Calculated properties

With SevenNet-l3i5 (machine-learned potential), we obtain for Y2Cu8Al3Ga (#115) an E_form of -0.3 eV per atom.